| Compound | System | Theory | Remark | Result |
|---|---|---|---|---|
| dimerized Si0.5Ge0.5(100)-(2×1) with all dimer atoms singly capped by hydrogen | etch step (*Ge)2(*SiH)GeH + NF2(g) → (*Ge)2(*SiH)Ge• + NHF2(g) (NF2• taking H), 1.22 nm² supercell | transition-state theory on rev-vdW-DF2//r2SCAN+rVV10 | r2SCAN+rVV10 missed its lab check on barriers; one random arrangement of the alloy; semilocal DFT tends to lower or remove radicals' barriers | log10 of the forward rate per vacant site (s⁻¹) from the gas at a reactant partial pressure of 1 Torr and 25 °C 2.4; log10 of the forward rate per vacant site (s⁻¹) from the gas at a reactant partial pressure of 1 Torr and 250 °C 2.5; log10 of the forward rate per vacant site (s⁻¹) from the gas at a reactant partial pressure of 1 Torr and 600 °C 2.7; log base 10 of the per-second reaction rate constant of the adsorbed species at 25 °C 11.0 |
| NH3 adsorbed on bare θ-TaN(0001), ending in Ta | coverage 1.12 per nm², intact | vdW-DF2 | the same calculation in r2SCAN+rVV10 missed its lab check; the surface is metastable, as it has a lower form | electronic adsorption energy ΔE_ads, exothermic negative -1.00 eV |
| low-density a-InGaZnO4 (ρ = 5.53 g/cm³) | H atom (of a hydroxyl; nearest O at 0.972 and 2.37 Å; its O has In at 2.13 Å (which has 6 O), In at 2.13 Å (5 O)) at interstitial H (charge +1; as a hydroxyl; nearest metals In at 2.6 Å, In at 2.7 Å, Zn at 2.8 Å, Zn at 3.0 Å and In at 3.1 Å) | DFT (r2SCAN) | such values missed their lab check, which had only other elements; a learned potential made the glass | C_Q(²H) 0.281 MHz; quadrupolar asymmetry parameter ηQ 0.06 |
| a 6-atom Sn cluster on bare TiN(100) | lowest flat-lying form | r2SCAN+rVV10 | - | shortest intracluster Sn–Sn distance 3.13 Å; shortest adsorbate–N(surface) distance 2.28 Å; Bader charge transfer from the cluster to the support (positive when the cluster loses electrons) -0.05 e; sum of the Hirshfeld spin moments of the cluster atoms 0.0 μ_B; binding energy of the cluster to the surface, relative to the free cluster in the same frozen geometry (positive if bound) 6.57 eV |
| Cl on O's site in a stack of monoclinic ZrO2(010) between TiN(001) electrodes | 2.3 Å from the outermost atomic plane of the electrode at interface 1, coordinated by 1 Ti and 2 Zr, 9.2×10¹³ cm⁻² | hybrid DFT (HSE06) | one site in one model; includes another atom's leaving its site | Bader charge transfer from defect to electrode, in electrons gained by the electrode 0.43; Q_Bader(Cl) -0.73 e |
| MoOCl4 adsorbed at the bare (010) face of α-MoO3 | associative (non-dissociative) adsorption at 0.77 nm⁻² | r2SCAN+rVV10 | not checked against measurements | electronic adsorption energy ΔE_ads, exothermic negative -0.75 eV |
| amorphous InGaZnO_x (In/Ga/Zn molar ratio 2/3/1) | Zn atom (neighbours O at 1.94, 1.94 and 1.98 Å; H at 1.62 Å; nearest metal Zn at 2.88 Å; 1.62 Å from the defect) at interstitial H (charge -1; as H on metal; nearest metals Zn at 1.6 Å, Ga at 1.9 Å, Zn at 2.3 Å, Ga at 2.8 Å and Ga at 3.0 Å) | r2SCAN ΔSCF | not checked against measurements; a learned potential made the glass; usually not the lowest form at this charge; without the cell's charged background, about 0.2 eV higher per unit of positive charge | zinc 2p core-level binding energy minus its mean value in the film without defects -0.07 eV |
| a-SiO2 surface with OH coverage of 4.1 nm⁻² | etch step (*O)Si(OH)3 + HF(g) → *OH + SiF(OH)3(g) (HF breaking the last Si-O back bond; once the site has reacted with 2 H2O), initial d(Si-O) = 1.61, 1.61, 1.63, 1.65 Å at the reacting Si, 1.63 Å bond broken, cell area 1.45 nm² | transition-state theory on HSE06-D3(BJ)//r2SCAN+rVV10 | r2SCAN+rVV10 missed its lab check on barriers; one patch of a glass that a learned potential made; one site of one small amorphous model; the surface is metastable, as it has a lower form | log10 of the forward rate per vacant site (s⁻¹) from the gas at a reactant partial pressure of 1 Torr and 250 °C -7.1; log10 of the forward rate per vacant site (s⁻¹) from the gas at a reactant partial pressure of 1 Torr and 600 °C -3.4; log base 10 of the per-second reaction rate constant of the adsorbed species at 25 °C -14.2; log base 10 of the per-second reaction rate constant of the adsorbed species at 250 °C -3.1; log base 10 of the per-second reaction rate constant of the adsorbed species at 600 °C 2.8 |